| Compound | Space group | System | Method | Remark | Result |
|---|---|---|---|---|---|
| monoclinic ZrO2 | - | Cd(Zr) center, μ_tot(q = +2) = 2 μB, μ_tot(q = +1) = 1 μB | r²SCAN | the same atoms are lower as another defect; one charge would lose its carrier to a band; depends on the cell's size; the host also self-traps holes; from an extrapolated curve; such barriers missed their lab check, and real ones can be far lower | Marcus hole-capture barrier, q = +1 0.17 eV |
| β-Si3N4 | - | B(Si)–C(Si) pair, net magnetization 2 μB (q = +1), 1 μB (q = 0), metastable geometry for q = 0 | DD-r²SCAN | such barriers missed their lab check, and real ones can be far lower | Marcus hole-capture barrier, q = 0 0.02 eV |
| α-quartz SiO2 | P3221 | Ga on Si's site next to Zr on Si's site, net spin 2 μB at charge +1 and 1 μB at charge 0, in a metastable form at charge +1 | DD-r²SCAN | the same atoms are lower as another defect; such barriers missed their lab check, and real ones can be far lower | Marcus hole-capture barrier, q = 0 0.01 eV |
| β-Ga2O3 | C2/m | C on O's site next to a vacancy of O, on the O site with 4 Ga neighbours at a mean 2.01 Å and the O site with 3 Ga neighbours at a mean 1.87 Å, net spin 1 μB at charge -1 and 0 μB at charge -2, in a metastable form at charge -1 | DD-r²SCAN | one charge is never the lowest (negative U); the host also self-traps holes; such barriers missed their lab check, and real ones can be far lower | Marcus hole-capture barrier, q = -2 1.41 eV |
| bixbyite In2O3 | Ia-3 | Zn on In's site next to interstitial H, on the In site with 6 O neighbours at a mean 2.19 Å, net spin 1 μB at charge +1 and 0 μB at charge 0, in a metastable form at charge 0 | HSE | from an extrapolated curve; such barriers missed their lab check, and real ones can be far lower | Marcus-theory energy barrier to electron capture, initial charge +1 0.34 eV |
| AlN | - | As(Al) center, μ_tot(q = +2) = 0 μB, μ_tot(q = +1) = 1 μB | HSE | one charge is never the lowest (negative U); such barriers missed their lab check, and real ones can be far lower | Marcus-theory energy barrier to electron capture, initial charge +2 0.06 eV; classical hole trapping barrier from configuration-coordinate potential energy curves, defect charge +1 before capture 0.88 eV; Marcus hole-capture barrier, q = +1 0.88 eV |
| Si | - | Ge(Si)–Si(i) pair, net magnetization 1 μB (q = +1), 0 μB (q = 0), metastable geometry for q = 0 | HISS | one charge is never the lowest (negative U); it has rearranged away from the named sites; the carrier changes its orbital on the way; one vibration describes it poorly; such barriers missed their lab check, and real ones can be far lower | Marcus-theory energy barrier to electron capture, initial charge +1 0.02 eV; Marcus hole-capture barrier, q = 0 0.30 eV |
| 4H-SiC | - | N(C)–O(C) pair, hk configuration on the C sublattice, M = 1 μB (q = 0) and 0 μB (q = -1), metastable geometry in the 0 charge state | HISS | one charge is never the lowest (negative U); it has rearranged away from the named sites; one vibration describes it poorly; from an extrapolated curve; such barriers missed their lab check, and real ones can be far lower | Marcus-theory energy barrier to electron capture, initial charge 0 0.02 eV; Marcus hole-capture barrier, q = -1 1.22 eV |
| GaN | - | Be(Ga)–V(Ga) pair, net magnetization 3 μB (q = -1), 2 μB (q = -2), metastable geometry for q = -2 | HSE | the spin is unsure; such barriers missed their lab check, and real ones can be far lower | Marcus hole-capture barrier, q = -2 0.76 eV |
| monoclinic HfO2 | P21/c, monoclinic | Ca(Hf)–H(i) pair, net magnetization 1 μB (q = -2), 0 μB (q = -3), metastable geometry for q = -2 | r²SCAN | one charge is never the lowest (negative U); the pair isn't bound at some charges; the host also self-traps holes; such barriers missed their lab check, and real ones can be far lower | Marcus hole-capture barrier, q = -3 0.03 eV |
| Si2N2O | Cmc21, orthorhombic | Fe(Si) center, μ_tot(q = +1) = 3 μB, μ_tot(q = 0) = 4 μB | HSE | the spin is unsure; from an extrapolated curve; such barriers missed their lab check, and real ones can be far lower | Marcus hole-capture barrier, q = 0 0.09 eV |
| hexagonal La2O3 | - | Ge(La) center, net magnetization 1 μB (q = 0), 0 μB (q = -1), metastable geometry for q = 0 | r²SCAN | one charge is never the lowest (negative U); the host also self-traps holes; such barriers missed their lab check, and real ones can be far lower | Marcus hole-capture barrier, q = -1 0.07 eV |